Calculated properties

crystal & space group & case & theory & remark & result \\
\hline
Ru & P6$_{3}$/mmc & W-C pair (W on Ru's site and interstitial C), 96-site supercell, pair separation 4.54 Å, 1 common host neighbor, C coordinated by 6 Ru & r2SCAN & not checked against measurements; may not be converged with the k-mesh & pair binding energy (positive when binding is favorable) 0.005 eV \\
4H-decorated Si vacancy near the Si$_{4}$O$_{5}$N$_{2}$/Si(001) interface & - & 1.0 angstroms inside the silicon from interface 1 & HISS & one site in one model; not checked against measurements & ΔE$_{rxn}$ for passivation (ref. molecular H$_{2}$, E$_{F}$ at Si midgap, neg. = exothermic) -3.18 eV \\
IrSi & Pnma & Cd$_{Si}$ & RPBE on r2SCAN geometries & not checked against measurements & heat of solution of cadmium (references: bulk Cd and bulk Si) 2.79 eV \\
reaction Cu(cyclo[CCHCHCHCH])* → Cu* + cyclo[CCHCHCHCH]* on Al/Cu-terminated η2-CuAl(001) (axes b < c < a) & - & - & optB88-vdW//rev-vdW-DF2 & this method puts whole depositions too far uphill & surface reaction energy ΔE, each adsorbate in its own cell -0.12 eV \\
excess Bi atom in non-crystalline W$_{39}$Si$_{23}$N$_{38}$ & - & largest-void insertion with ionic relaxation, mean of the per-site values & PBEsol on r2SCAN geometries & not checked against measurements; a learned potential made the glass; an estimate, as the glass settled further at some sites; the glass settled further at some sites & solution energy with respect to elemental bulk Bi 1.71 eV \\
otherwise adsorbate-free Ge(001)-(2×1) & - & reaction CH3* + H* → CH4(g) (recombinative desorption) at neighbouring atoms of two dimers in one row (Ge-CH3 and Ge-H), surface cell area 2.56 nm² & transition-state theory on rev-vdW-DF2//r2SCAN+rVV10 & r2SCAN+rVV10 missed its lab check on barriers & log10 of the rate coefficient for crossing the barrier, in s⁻¹, at 300 °C -8.0; log10 of the rate coefficient for crossing the barrier, in s⁻¹, at 400 °C -4.8; log10 of the rate coefficient for crossing the barrier, in s⁻¹, at 500 °C -2.5 \\
ordered Hf$_{0.5}$Zr$_{0.5}$O$_{2}$ & Pc & (Y$_{Zr}$ + H$_{i}$) complex, polar orthorhombic phase, Hf and Zr in alternate (001) planes, charge -1, spin 1/2, about C1 symmetry, nucleus: H with 1 O at 1.01 Å, 2 Hf at 2.40 to 2.41 Å, 1 Zr at 2.50 Å and 1 Y at 2.69 Å, part of the defect, 2.5 Å from the atom with the most spin & HSE06 & this charge is never the stable one & ¹H isotropic hyperfine coupling constant 15.1 MHz; T(¹H) (A∥ = A$_{iso}$ + 2T) 19.2 MHz; atomic spin population (Voronoi partitioning) 0.209 electrons; PAW-sphere s spin population of the atom 0.005 electrons; p-orbital spin population in the atom's PAW sphere 0.014 electrons \\
In-Zn-O in the amorphous phase (In:Zn at. ratio 1:1) & - & O atom (bonded to 2 In and 2 Zn; 3.89 Å from the defect) at interstitial H (charge -1; as a hydroxyl; nearest metals In at 2.5 Å, In at 2.7 Å, In at 2.8 Å, In at 2.8 Å and In at 3.1 Å) & r2SCAN & such values missed their lab check; a learned potential made the glass; it may ionize in a larger cell; metals trap two of the electrons, and in HSE06 such forms are almost never as stable as charge +1 & ¹⁷O NMR quadrupolar coupling parameter C_Q -1.96 MHz; EFG asymmetry parameter η 0.57 \\
cation-codoped polar orthorhombic ZrO$_{2}$ containing Ba (3.12% of cation sites) and Mo (3.12% of cation sites) & - & σ = 0, one Zr$_{30}$BaMoO$_{64}$ SQS supercell, coherent polarization reversal with polar/spacer layer exchange & r2SCAN+rVV10 & this method missed its lab check; real films switch at far lower fields & theoretical intrinsic coercivity from the steepest slope of the polarization-reversal path, forward 6.4 MV/cm; intrinsic coercive field for backward switching, from the steepest slope of the energy path 7.0 MV/cm \\
WN(0001)/w-ZnO(0001)/WN(0001) junction in short circuit with W termination of both electrodes & - & 8 cation planes thick, NiAs-type WN strained to fit the film, single domain, planes counted from the interface that the polarization points away from & r2SCAN+rVV10 & not checked against measurements; an interface reacted & out-of-plane polar offset Δz(cation–anion) at cation plane 1 2.28 Å; out-of-plane polar offset Δz(cation–anion) at cation plane 2 0.60 Å; out-of-plane polar offset Δz(cation–anion) at cation plane 3 0.60 Å; out-of-plane polar offset Δz(cation–anion) at cation plane 4 0.59 Å; out-of-plane polar offset Δz(cation–anion) at cation plane 5 0.59 Å; out-of-plane polar offset Δz(cation–anion) at cation plane 6 0.58 Å \\
beta-Ga$_{2}$O$_{3}$ & - & As$_{Ga}$, charge +1, spin 1/2, on the Ga site with 4 O at a mean 1.84 Å, about Cs symmetry, nucleus: O with 1 As at 1.80 Å and 2 Ga at 1.96 Å, 1.8 Å from the atom with the most spin & r2SCAN on HSE06 geometries & this charge is never the stable one; in a test radical the isotropic part was over 25% off the all-electron value & isotropic part of the ¹⁷O hyperfine tensor -164 MHz; A$_{dip}$(¹⁷O) (A∥ = A$_{iso}$ + 2A_dip) -32.6 MHz \\
gas-phase dissociative ionization e⁻ + Zr(NMe2) → Zr + NMe2⁺ (rearranged) + 2 e⁻ & - & - & B2GP-PLYP-D3(BJ)//ωB97X-D3(BJ) & not checked against measurements; a ground state's spin is unsure; an atom's spin-orbit lowering may be too small & thermodynamic threshold (T = 0 K) 9.27 eV \\
wurtzite AlN & P6$_{3}$mc & (Ca$_{Al}$ + Ga$_{Al}$) complex, charge 0, spin 1/2, about C1 symmetry, nucleus: N with 2 Al at 1.90 to 1.93 Å, 1 Ga at 1.95 Å and 1 Ca at 2.22 Å, with the most spin & PBEsol on HSE06 geometries & - & isotropic hyperfine parameter A$_{iso}$ of ¹⁴N 15.9 MHz; dipolar hyperfine coupling T of ¹⁴N (A∥ = A$_{iso}$ + 2T) 25.7 MHz; C$_{Q}$(¹⁴N) 2.86 MHz; atomic spin population (Voronoi partitioning) 0.544 electrons \\
reaction Si2H6* → 2 SiH3* on Si-terminated tetragonal MoSi2(112) precovered with 2.4 (CH3)3CN per nm² & - & 1.65 nm² surface supercell & harmonic transition-state theory on r2SCAN+rVV10//rev-vdW-DF2 & the same calculation in rev-vdW-DF2 missed its lab check on clean surfaces' barriers & log10(k$_{1}$/s⁻¹), forward step, T = 200 °C -2.3; log10(k$_{1}$/s⁻¹), forward step, T = 300 °C -0.1; log10(k$_{1}$/s⁻¹), forward step, T = 400 °C 1.5; log₁₀(k_−1/s⁻¹), reverse step, per site with θ = 1 for each reacting adsorbate, T = 300 °C -5.0; base-10 logarithm of the reaction probability per incident gas molecule at 300 °C, if not blocked by the layer -12.5 \\
cubic GaAs & - & (C$_{As}$ + Vac$_{Ga}$) complex, total spin moment of 0 μB in the 0 charge state and 1 μB in the -1 charge state, with a metastable structure in the -1 charge state & DD-r2SCAN & the same atoms are lower as another defect; the pair isn't bound at some charges; such barriers missed their lab check, and real ones can be far lower & classical e⁻ capture barrier (CCD curve crossing, q$_{initial}$ = 0) 0.03 eV; Marcus barrier height for electron trapping at the defect with charge 0 0.02 eV \\
zinc-blende ZnS & F-43m & S on Zn's site, in its lowest form at each charge & r2SCAN & not checked against measurements & V$_{rel}$ (q = 0) 9.2 Å³; (dE_f/dε_∥)_min over orientations, (001) biaxial strain, tension positive, q = 0 -36 meV/%; upper bound over defect orientations of the formation energy change per unit tensile biaxial strain in the (001) plane, defect charge 0 -36 meV/%; strain derivative of the defect formation energy for uniaxial stress along [110] (tensile strain positive), charge state 0, minimum over defect orientations -36 meV/%; strain derivative of the defect formation energy for uniaxial stress along [110] (tensile strain positive), charge state 0, maximum over defect orientations -2 meV/% \\
Pt_1 on W(100) & - & - & transition-state theory on r2SCAN+rVV10 & this method missed its lab check on barriers; the slab's magnetism may be an artefact; the prefactor is assumed, and may be tenfold off & site-exchange rate per path with a top-layer atom, 25 °C 7.4e-12 s⁻¹; site-exchange rate per path with a top-layer atom, 100 °C 3.6e-07 s⁻¹; site-exchange rate per path with a top-layer atom, 250 °C 0.079 s⁻¹; site-exchange rate per path with a top-layer atom, 400 °C 72 s⁻¹ \\
Zr(CH3O)(MeCp)2(CH2) adsorbed on Si-terminated ZrSi2(021) (axes c < a < b) & - & - & r2SCAN+rVV10//rev-vdW-DF2 & the same calculation in rev-vdW-DF2 missed its lab check & formation energy w.r.t. Zr(s) + CH$_{4}$(g) + H$_{2}$O(g) + H$_{2}$(g) 10.86 eV \\
elementary step RuH(PF$_{3}$)$_{3}$* → Ru(PF$_{3}$)$_{3}$* + H* at the Al/Ru-terminated (110) surface of RuAl & - & - & r2SCAN+rVV10//rev-vdW-DF2 & this method puts whole depositions too far uphill; the slab's lower magnetic state isn't used & surface reaction energy ΔE, each adsorbate in its own cell -0.36 eV \\
lone osmium adatom on otherwise adsorbate-free β-Si$_{3}$N$_{4}$(0001) & - & - & HSE06//r2SCAN+rVV10 & the same calculation in r2SCAN+rVV10 missed its lab check on barriers; the surface is metastable, as it has a lower form & minimum activation energy for surface diffusion by hopping 2.866 eV \\
C & Fd-3m & As on C's site next to interstitial C, charge 0, spin 1/2, about Cs symmetry, nucleus: C with 4 C at 1.38 to 1.55 Å, 1.38 Å from the atom with the most spin & r2SCAN on HSE06 geometries & its atoms moved far from the named sites & atomic spin population (Voronoi partitioning) -0.002 electrons \\
vapor-phase ligand metathesis of IrCl(CO)$_{3}$ with SiH(CH$_{3}$)$_{3}$ giving IrH(CO)$_{3}$ and SiCl(CH$_{3}$)$_{3}$ & - & - & PW6B95-D3(BJ)//ωB97X-D3(BJ) & not checked against measurements & enthalpy change at 298 K from the separated reactants to the singlet activated complex of step 2 of 2 36.4 kJ/mol \\
Mg at the Σ3(111)[1$\bar{1}$0] coherent twin boundary in fcc Al & - & Al-site substitution, solute areal density 7.24 nm⁻² & PBEsol + Landauer transport & the same calculation in r2SCAN missed its lab check on pure metals' clean boundaries; the solute hardly binds there; the solute's site lies off the boundary plane; may not be converged & segregation-induced change in GB specific resistance 0.061 fΩ m²; AR 0.192 fΩ m²; average reflection probability R 22.0 %; Landauer conductance per unit cross-sectional area 1.147 ×10¹⁵ S/m² \\
1L MgBr$_{2}$ on 1L GaSe in parallel orientation with AbbA BcA registry & - & sites labeled bottom to top, uppercase for anions and lowercase for cations, strained to the same lattice parameter & LDA & not checked against measurements & calculated energy band gap 2.01 eV \\
(110)-oriented silicon with hydrogen surface termination outside the reaction site & - & band of the scissor of BH2 bonded to two Ge (one mode per cell) at the reacting site after the step B2H6(g) → BH3* + BH3(g) (at two bonded surface atoms (bare Ge and bare Ge)), 1.3 nm² supercell & PBEsol & the product may have lower forms & ω$_{harm}$ 1010 cm-1 \\
excess Rh atom in non-crystalline TiSi$_{2}$O$_{6}$ & - & q = 0, average of the lowest-energy sites of the cells & r2SCAN+rVV10 on r2SCAN geometries & not checked against measurements; a learned potential made the glass & solution energy with respect to elemental bulk Rh 2.56 eV; solution energy relative to a free rhodium atom -3.22 eV \\
BN & F-43m & S on N's site next to a vacancy of B, charge +1, spin 1/2, about Cs symmetry, nucleus: B with 4 N at 1.54 to 1.56 Å, 1.54 Å from the atom with the most spin, mean of 2 alike & r2SCAN on HSE06 geometries & may be spin-contaminated & boron-11 quadrupole coupling constant (QCC) -0.21 MHz; atomic spin population (Voronoi partitioning) -0.007 electrons \\
ZnO & P6$_{3}$mc & Cu on Zn's site at the threading screw (c-type) dislocation, screw dislocation, b = [0001], line parallel to b, lowest-energy core configuration found, 1 defect per 10.4 Å of dislocation length & r2SCAN & this method missed its lab check in Si & segregation energy to the dislocation with E$_{F}$ at VBM + 0.1 eV, sign chosen so that positive means attraction 1.78 eV; segregation energy to the dislocation with E$_{F}$ at VBM + 1.17 eV, sign chosen so that positive means attraction 1.33 eV \\
interstitial H in amorphous In-Ga-Zn oxide (In:Ga:Zn = 1:1:2) & - & 162-atom sample no. 6 & HSE06 (relaxed in HSE06) + transition-state theory with r2SCAN prefactors & a learned potential made the glass; the activation energy is too high, to judge by measurements & log10 of the defect diffusion coefficient in cm²/s for charge state +1 at 100 °C -16.7; log10 of the defect diffusion coefficient in cm²/s for charge state +1 at 200 °C -13.6; log10 of the defect diffusion coefficient in cm²/s for charge state +1 at 300 °C -11.5; log10 of the defect diffusion coefficient in cm²/s for charge state +1 at 400 °C -10.1 \\
nitrogen outdiffusion at the niobium (110) surface & - & 1.6 nitrogen atoms per square nanometer, reaching the best surface site from the best buried site no deeper than 2.15 Å & RPBE + harmonic transition-state theory on rescaled rev-vdW-DF2 geometries and vibrations & the same calculation in rev-vdW-DF2 missed its lab check & log₁₀(k/s⁻¹) at 200 °C 5.5; log₁₀(k/s⁻¹) at 300 °C 6.8; log₁₀(k/s⁻¹) at 400 °C 7.8 \\
clean c-TaN(100) with a distorted structure & - & C atom (bonded to 2 H, C and Al, and to Ta of the surface; one of 2 alike) of intact adsorbed AlEt3, coverage = 0.65/nm2 & r2SCAN on r2SCAN+rVV10 geometries & the thin slab distorts; the surface is metastable, as it has a lower form & atoms-in-molecules (AIM) charge on C in the ground state -0.73 e; net Bader charge of the core-ionized carbon atom, core-hole charge included -1.33 e; Bader electrons gained by the adsorbate upon core-hole creation (overestimates the charge transfer) 0.38 \\
cristobalite-like GeSe$_{2}$ & I$\bar{4}$2d & Ir$_{Ge}$, using elemental reference phases for the atomic chemical potentials & rev-vdW-DF2 with HSE06 band edges & not checked against measurements & midgap formation energy 1.59 eV; equilibrium charge state for a mid-gap Fermi level -1 e \\